We ran r²SCAN on GdRu2B2 (Fddd) and found that its rigidity modulus is 59 GPa and its Young's modulus is 161 GPa.

When SnSb2Te3 (P3m1) is calculated with r²SCAN, the rigidity modulus is 18 GPa and the Young's modulus is 45 GPa.

We ran r²SCAN+rVV10 on InGa2As3 (Cc) and found that its rigidity modulus is 40 GPa and its Young's modulus is 100 GPa.

We ran r²SCAN on CaSiO3 (monocalcium silicate) (P2_1/c) and found that its rigidity modulus is 48 GPa and its Young's modulus is 124 GPa.

We ran r²SCAN on PuMnAl2 (Cmcm) and found that its rigidity modulus is 43 GPa and its Young's modulus is 108 GPa.

When Ag(NO3)2 (silver dinitrate) (C2/c) is calculated with r²SCAN+D4, the rigidity modulus is 7 GPa and the Young's modulus is 20 GPa.

We ran r²SCAN on Sc3Zr2N4 (C2/m) and found that its rigidity modulus is 126 GPa and its Young's modulus is 307 GPa.

When Cd8Te7S (F-43m) is calculated with r²SCAN+rVV10, the rigidity modulus is 14 GPa and the Young's modulus is 37 GPa.

When BiMoO4 (Cmcm) is calculated with r²SCAN, the rigidity modulus is 66 GPa and the Young's modulus is 171 GPa.

We ran r²SCAN on YSc5N6 (C2/m) and found that its rigidity modulus is 156 GPa and its Young's modulus is 373 GPa.

When Zr5C4O (R-3m) is calculated with r²SCAN, the rigidity modulus is 154 GPa and the Young's modulus is 375 GPa.

When La2Ni2In (P4/mbm) is calculated with r²SCAN, the rigidity modulus is 27 GPa and the Young's modulus is 72 GPa.